r2SCAN meta-GGA predicts that the Ge(Si)-P(Si) complex in β-Si3N4 [P63/m] (charge -1, atom: N with 1 Si at 1.73 Å, 1 P at 1.74 Å and 1 Ge at 1.83 Å, 1.7 Å from the defect) has a N Bader charge q (ground state) of -1.99 e and a Bader charge difference Δq of N (defective minus pristine crystal) of 0.34 e.